HoTeF (P-3m1) / r²SCAN+rVV10 / enthalpy of formation: -2.46 eV per atom
Mn2NaO4Rb (Pmmn) / r²SCAN+rVV10 / enthalpy of formation: -2.00 eV per atom
Mn5N2 (I4/mmm) / DFT (r2SCAN) / enthalpy of formation: -0.40 eV per atom; vs experimental value: Mn5N2 (phase not stated): formation enthalpy -48.8 kcal/mol, or -0.302 eV/atom (298 K)
O7Si2Sr3 (I4/mmm) / DFT (r2SCAN) / enthalpy of formation: -3.04 eV per atom
Na2HfS3 (C2/m) / r²SCAN+rVV10 / enthalpy of formation: -1.73 eV per atom
NaOH·3H2O (Pc) / r²SCAN+rVV10 / enthalpy of formation: -1.17 eV per atom
PdRh2 (P-3m1) / DFT (PBEsol) / enthalpy of formation: 0.01 eV per atom
MoS2 (R-3m) / r²SCAN+rVV10 / enthalpy of formation: -0.98 eV per atom; vs experimental value: MoS2 (P63/mmc): formation enthalpy -276.01 kJ/mol (298 K)
VCrP (P4/nmm), no spin / DFT (PBE) / enthalpy of formation: -0.49 eV per atom
Pb2MgTeO6 (C2/m) / DFT (r2SCAN) / enthalpy of formation: -1.62 eV per atom
Co2Cs2O5 (Cccm) / DFT (r2SCAN) / enthalpy of formation: -1.31 eV per atom
F5OPbV (Ima2) / DFT (PBE) / enthalpy of formation: -2.56 eV per atom
CsFeO3 (Pbcm) / DFT (r2SCAN) / enthalpy of formation: -1.43 eV per atom
AlLiSiTe4 (I-4) / HSEsol / enthalpy of formation: -0.50 eV per atom
Au2ReBr6 (I4/m) / r²SCAN+rVV10 / enthalpy of formation: -0.16 eV per atom
Ca2Pt9B5 (Cm) / DFT (r2SCAN) / enthalpy of formation: -0.57 eV per atom